DFT results

Q: What does HSE06 on r²SCAN geometries give for an O atom (of a hydroxyl; neighbours Ga at 1.86 Å (which has 4 O), Ga at 1.90 Å (4 O); H at 1.033 Å; 1.03 Å from the defect) at interstitial H (charge +1; as a hydroxyl; nearest metals Ga at 2.3 Å, Ga at 2.3 Å, Zn at 2.5 Å, In at 2.9 Å and In at 3.0 Å) in low-density amorphous structure of InGaZnO4 at 5.53 grams per cubic centimetre (remark: such values missed their lab check; a learned potential made the glass; includes a lasting rearrangement of the glass)?
A: The ¹⁷O quadrupolar coupling constant C_Q is 7.09 MHz and the quadrupolar asymmetry parameter ηQ is 0.05.

Task: estimate the r²SCAN+rVV10 result for an inhibitor layer of trimethoxy(propyl)silane (bound by Si(nPr)(OMe)3 + H* → SiC5H13O2* + CH4O) on Cu2O(100) with 5.6 bridging OH per nm² (a model of copper's native oxide) (1.43 nm² cell) (remark: this method missed its lab check on layers' densities and losses; this layer may not form).
Answer: ΔE per molecule added, θ = 0 → 0.7 nm⁻² -0.95 eV, ΔE per molecule added, θ = 0.7 → 1.4 nm⁻² -1.00 eV, ΔE per molecule added, θ = 1.4 → 2.1 nm⁻² -0.59 eV and ΔE per molecule added, θ = 2.1 → 2.8 nm⁻² -0.25 eV

Q: What does PBEsol give for tetragonal (P42/nmc) ZrO2 with Ce on 3.12% of the cation sites (stress-free, one quasi-random Zr31CeO64 cell) (remark: the same calculation in r2SCAN+rVV10 missed its lab check)?
A: The mean strain-clamped static permittivity, electronic plus ionic is 50.7, the smallest principal static relative permittivity, strain-clamped is 20.2, the intermediate principal value of the clamped static dielectric tensor is 65.3 and the maximum principal static dielectric constant, strain-clamped is 66.6.

Q: What does HSE06 give for an O monovacancy next to substitutional N on the O site in hexagonal lanthanum(III) oxide (charge-state-specific ground-state geometry) (remark: not checked against measurements)?
A: The lowest eigenvalue of the elastic dipole tensor in charge state +1, with the Fermi level at the VBM (positive for lattice expansion) is 0.7 eV, the intermediate principal value of the elastic dipole tensor (positive = expansive) for charge state +1, Fermi level at the VBM is 2.3 eV and the largest eigenvalue of the defect force-dipole tensor at charge +1, with the Fermi level at the valence band edge (positive when the defect expands the lattice) is 3.9 eV.

Task: estimate the RPA+rSE@PBEsol//r²SCAN+rVV10 result for atomic O adsorbed on β-Si3N4(0001) with 6.0 NH2 and 6.0 NH per nm² (0.67/nm² coverage) (remark: not checked against measurements; at best metastable, as a reacted form is lower in r2SCAN+rVV10).
Answer: energy of adsorption, negative when adsorption is favorable -2.23 eV

Q: What does r²SCAN on HSE06 geometries give for an interstitial N atom in alpha-quartz silicon dioxide (charge 0, spin 1/2, about C1 symmetry, nucleus: O with 1 N at 1.31 Å, part of the defect and with the most spin)?
A: The eQV_zz/h at the ¹⁷O nucleus is 15.1 MHz and the local spin population from Voronoi analysis is 0.559 electrons.

Q: What does HSE06 give for tin substituting for gallium together with added fluorine near the amorphous Al2O3/amorphous InGaZnO4 interface (6.9 angstroms inside the InGaZnO4 (amorphous) from interface 1) (remark: one site in one model; includes a wider rearrangement of the stack; not checked against measurements)?
A: The binding energy with respect to atomic F (positive = exothermic binding) at EF = EV of amorphous InGaZnO4 is 1.10 eV, the Eb(F) at EF = midgap of a-InGaZnO4 (vs. free F atom, Eb > 0 means bound) is 2.41 eV and the energy gain on capture of a free F atom (positive if bound), Fermi level at the a-InGaZnO4 conduction band minimum is 3.72 eV.

Task: estimate the r2SCAN result for an O vacancy (charge +1; the missing O was bonded to 1 In and 2 Zn; nearest metals Zn at 1.9 Å, In at 2.0 Å, Zn at 2.4 Å, Zn at 2.8 Å and In at 3.4 Å) in amorphous In-Ga-Zn oxide (In:Ga:Zn = 1:1:2) (remark: not checked against measurements; a learned potential made the glass; this form is never the stable one in HSE06).
Answer: standard deviation σ of the entire In, Ga and H hyperfine pattern in ESR 271.5 mT, rms width of the whole ESR spectrum from In, Ga and H hyperfine coupling with the dominant nucleus omitted 19.0 mT and spin participation number divided by the number of atoms in the cell (N ≈ 160) 0.063

Q: What does r²SCAN+rVV10 give for the reaction PH3(g) → PH2* + H* (dissociative adsorption; PH2 goes to the Ga atom and H to the As atom) at two bonded surface atoms (bare Ga and bare As) on clean (110)-oriented In0.5Ga0.5As surface (1.46 nm² surface cell) (remark: this method missed its lab check on barriers; one random arrangement of the alloy)?
A: The forward reaction barrier from the adsorbed state is 1.33 eV, the energy of the transition state above the separated reactants is 0.57 eV and the reverse barrier height Eb,rev is 1.08 eV.

Q: What does PBEsol ΔSCF on r²SCAN+rVV10 geometries give for a C atom (in CH3AlCl; bonded to 3 H and Al, and to Ir of the surface) of reacted AlMe2Cl (split into CH3AlCl (on Ir and O) and CH3 (on O)) on Ir(111)-(2×2)-O (θ = 1/4, fcc sites) (adsorption density 0.98 nm⁻²) (remark: its lab check passed, but had no case like this; other products may be lower)?
A: The carbon 1s electron binding energy below the Fermi level after calibration against a single experimental peak is 283.66 eV.

Q: What does BEEF-vdW on rev-vdW-DF2 geometries give for an ordered monolayer of the thiol C4H10S (R-SH → RS* + ½ H2, R = butyl) on bare (111)-oriented rhodium surface (4.02 × 10¹⁴ molecules/cm², 1 per cell) (remark: not checked against measurements)?
A: The per-molecule reaction energy ΔEr (from the uncoated surface and gaseous reactant, ΔEr < 0 favorable) is -1.73 eV and the φ (uncoated substrate) is 5.35 eV.

Task: estimate the optB88-vdW//rev-vdW-DF2 result for the dissociation of adsorbed HCl into adsorbed Cl and H on the Si-terminated (112) surface of tetragonal MoSi2 at an initial fluorine coverage of 9.7 atoms/nm² (surface cell area 1.24 nm²) (remark: not checked against measurements; the surface itself rearranges; the layer rearranges into a higher form than its reference, and a lower one may exist; may include a further rebuilding of the surface).
Answer: energy change of the surface reaction, each species adsorbed on its own -0.65 eV

Task: estimate the r2SCAN result for an O atom (bonded to 1 In, 1 Ga and 1 Zn; 3.71 Å from the defect) at an O vacancy holding one H (charge -1; as H on metal; the missing O was bonded to 2 In, 1 Ga and 1 Zn; nearest metals In at 2.0 Å, Zn at 2.0 Å, Ga at 2.5 Å, In at 2.6 Å and Zn at 3.1 Å) in amorphous phase of In-Ga-Zn-O with 1:3:6 cation stoichiometry (remark: such values missed their lab check; a learned potential made the glass; the structure isn't a minimum in HSE06; metals trap two of the electrons, and in HSE06 such forms are almost never as stable as charge +1; includes a lasting rearrangement of the glass).
Answer: ¹⁷O quadrupolar coupling constant C_Q 6.07 MHz and quadrupolar asymmetry parameter ηQ 0.47

Q: What does scalar-relativistic CCSD(T) give for an isolated pair of neutral He and As atoms (lowest electronic state found, head-on collision, by centre-of-mass energy) (remark: not checked against measurements)?
A: The distance of closest approach at 1 eV is 2.011 Å, the distance of closest approach at 3 eV is 1.484 Å, the distance of closest approach at 10 eV is 1.072 Å, the distance of closest approach at 30 eV is 0.829 Å, the distance of closest approach at 100 eV is 0.590 Å and the distance of closest approach at 300 eV is 0.3882 Å.

Q: What does r2SCAN give for the Pt atom adsorbed on Si-terminated Pt2Si(110) (I4/mmm phase) (lowest-energy termination, no surface reconstruction) (remark: not checked against measurements)?
A: The ν0 across [-110] from the Vineyard formula is 4.3 THz and the absolute value of the imaginary vibrational frequency at the transition state, across [-110] is 0.9 THz.

Task: estimate the HSE06 result for substitutional In on the Zr site in m-zirconium oxide (spin-polarized, total moment 1 μB at charge state 0 and 0 μB at charge state -1) (remark: the same atoms are lower as another defect).
Answer: mass-weighted structural difference ΔQ = (Σ mi ΔR_i²)^½ between charge states 0 and -1 2.69 amu^½ Å and maximum atomic displacement between charge states 0 and -1 0.24 Å

Task: estimate the optB88-vdW//rev-vdW-DF2 result for the splitting of surface-bound (CH3)2NNH2 into surface-bound CH3N(CH2)NH2 and one hydrogen adatom on the (001) face of beta-Mo2N terminated by molybdenum and nitrogen (remark: the same calculation in rev-vdW-DF2 missed its lab check).
Answer: ETS − EIS, with the adsorbed reactant as initial state 0.72 eV and energy of the activated complex relative to the reactant in the gas phase -1.18 eV

Q: What does one-shot HSE06 on r²SCAN+rVV10 orbitals and geometries give for an isolated slab with 6 metal-atom layers built from bulk P21/c HfO2 in the (001) orientation (2×1 cell, bare, doped with 1 Si for Hf per 53 Å² cell, dopants in the second cation layer) (remark: not checked against measurements)?
A: The energy of solution of silicon from α-cristobalite, releasing monoclinic HfO2 is 1.298 eV per Si.

Task: estimate the ωB97X-D3(BJ) result for gaseous InH3(CO)⁻ (doublet, anion of: carbonyltrihydridoindium).
Answer: Hirshfeld atomic charge of In 0.12 e, Hirshfeld charge on each H atom -0.22 e, q_Hirshfeld(CO) -0.46 e, unpaired spin population on indium from Hirshfeld analysis 0.20, Hirshfeld atomic spin population of each H 0.01 and carbonyl ligand Hirshfeld spin population 0.75

Q: What does HSE06-D3(BJ)//r²SCAN+rVV10 give for the etch step (*Ge)2(*GeH)GeF + HF(g) + HF(g) → (*Ge)2GeF2 + *GeH2 + HF(g) (HF breaking the Ge-Ge dimer bond, with a second HF as the proton's relay) on dimerized Ge(100)-(2×1) with one terminal Ge-H bond per dimer atom (1.28 nm² surface cell) (remark: its k-points omit Γ, so the gap may be too wide)?
A: The E_LUMO of the reacted slab (E_vac = 0, any gas product removed) is -3.62 eV.

Q: What does r²SCAN on HSE06 geometries give for an Al monovacancy next to substitutional C on the Al site in alpha-aluminium oxide (charge +2, spin 2, about C1 symmetry, nucleus: O with 3 Al at 1.87 to 1.94 Å, 5.07 Å from the atom with the most spin, mean of 2 alike) (remark: the ground state is unsure; in a test radical the isotropic part was over 25% off the all-electron value)?
A: The ¹⁷O isotropic hyperfine coupling constant is -21.7 MHz and the ¹⁷O anisotropic hfi parameter (A∥ − a)/2 is -27.0 MHz.

Q: What does rev-vdW-DF2 give for an ordered monolayer of the phosphonic acid C18H39O3P (R-PO(OH)2 → RPO3* + H2, R = octadecyl) on bare (110)-oriented molybdenum surface (4.09 × 10¹⁴ molecules/cm², 2 per cell) (remark: this kind of calculation missed its lab check; such changes were mostly too negative)?
A: The work function difference (coated minus uncoated) is -1.54 eV.

Task: estimate the harmonic transition-state theory on optB88-vdW//rev-vdW-DF2 result for *CH3C(O)CHCCH2 → *CH3C(CH)O + *CH2C on the Si-terminated (111) facet of NiSi2 (remark: the same calculation in rev-vdW-DF2 missed its lab check on barriers).
Answer: log10 of the forward rate constant in s⁻¹ at 200 °C -1.4, log10 of the forward rate constant in s⁻¹ at 300 °C 1.2, log10 of the forward rate constant in s⁻¹ at 400 °C 3.0, log10 of the reverse rate coefficient in s⁻¹ per surface site at 300 °C, for unit coverages of the reacting species 5.5 and log10 of the reaction probability per incident gas molecule at 300 °C 0.0

Task: estimate the r2SCAN result for an O atom (bonded to 2 In and 2 Zn; 3.71 Å from the defect) at interstitial H (charge -1; as a hydroxyl; nearest metals In at 2.3 Å, Zn at 2.4 Å, In at 2.5 Å, Zn at 2.5 Å and In at 2.7 Å) in amorphous phase of In-Ga-Zn-O with 4:1:1 cation stoichiometry (remark: not checked against measurements; a learned potential made the glass; it may ionize in a larger cell; metals trap two of the electrons, and in HSE06 such forms are almost never as stable as charge +1; without the cell's charged background, about 0.2 eV higher per unit of positive charge; with the core hole its sign may differ).
Answer: initial-state O 1s core-level binding energy shift relative to the O average in the defect-free film -0.08 eV and defect-induced initial-state shift in the O 1s binding energy of the same atom 0.09 eV

Task: estimate the HSE06 ΔSCF on r²SCAN+rVV10 geometries result for a Cl atom (in Cl2Hf; bonded to Hf; one of 2 alike) of the adsorbed product of the step O-H* + O-HfCl3* → (O)2HfCl2* + HCl (earlier: HfCl4 binds at O-H and loses Cl as HCl) on Si(100)-(2×1), with one OH and one H on each dimer, and every OH on the same side of the row (coverage 0.85 per nm²) (remark: its lab check passed, but had no case like this; the product may have lower forms).
Answer: binding energy Eb of the chlorine 2p3/2 level with respect to the vacuum level of the surface without adsorbates (calibrated to one measured line) 204.08 eV

Q: What does RPBE give for O vacancy in the vicinity of the a-InGaZnO4/a-SiO2 interface (model no. 2) (1.8 Å into the amorphous SiO2 from interface 1, total charge 0, reaction: Si-Si + a free H atom → Si• + H-Si, or a bridge of H) (remark: one path at one site in one model; may include a change elsewhere in the stack; not checked against measurements)?
A: The energy of the initial state relative to the neutral site alone and a free H atom is 0.38 eV, the energy of the transition state relative to the neutral site alone and a free H atom is 0.45 eV and the energy of the final state relative to the neutral site alone and a free H atom is -1.69 eV.

Q: What does ωB97M-V//PBE0-D3(BJ) give for the gas-phase reaction Ge(OH)2 → Ge(OH) + OH (remark: not checked against measurements)?
A: The bond dissociation enthalpy, ΔH_298 is 443.5 kJ/mol, the Gibbs free energy change of the reaction at 298 K and 1 bar is 398 kJ/mol, the Gibbs free energy change of the reaction at 500 K and 1 bar is 368 kJ/mol and the Gibbs free energy change of the reaction at 700 K and 1 bar is 338 kJ/mol.

Task: estimate the r2SCAN result for an In atom (with a share of the trapped electrons; neighbours O at 2.08, 2.17, 2.22 and 2.25 Å; nearest metal In at 3.04 Å; 1.56 Å from the defect) at an O vacancy (charge 0; the missing O was bonded to 4 In; nearest metals In at 1.6 Å, In at 1.8 Å, In at 2.4 Å, In at 2.5 Å and In at 3.7 Å) in non-crystalline In2O3 (remark: a learned potential made the glass).
Answer: s-electron gain inside the atomic sphere vs. the same atom with no defect 0.09

Task: estimate the B2GP-PLYP-D3(BJ)//ωB97X-D3(BJ) result for the gas-phase dissociative ionization e⁻ + Rh(allyl)(CO)2 → Rh(allyl)(CO)⁺ + CO + 2 e⁻ (remark: not checked against measurements).
Answer: thermochemical onset at 0 K 9.70 eV

Task: estimate the r²SCAN+rVV10 result for a rutile cell of 8 TiO2 formula units in which tin replaces 1 of the titanium atoms (relaxed to zero stress, C2/m symmetry) (remark: not checked against measurements).
Answer: Sn effective coordination number 6, maximum Sn displacement from the ideal position 0.00 Å and maximum O displacement from the ideal position 0.09 Å

Task: estimate the r²SCAN + T-matrix and Boltzmann transport result for substitutional Cl on the As site in GaAs (gallium(III) arsenide) (1×10²⁰ cm⁻³ neutral defects, Cl displaced from the lattice site after relaxation) (remark: this method missed its lab check; rough, as an atom is too loosely held to be harmonic).
Answer: κ_lat at 300 K with the defects modeled as pure mass disorder 39.1 W m⁻¹ K⁻¹ and κL (300 K, defect IFC perturbation only) 13.2 W m⁻¹ K⁻¹

Task: estimate the PBEsol result for tetragonal (P42/nmc) ZrO2 with Y on 6.25% of the cation sites and compensating vacancies on 1.56% of the O sites (clamped to the polar phase's (111) plane at -3% biaxial strain, in its own lowest orientation, one quasi-random Zr30Y2O63 cell) (remark: not checked against measurements; the tetragonal cell is distorted, and is tetragonal only on average).
Answer: mean optical dielectric constant 5.29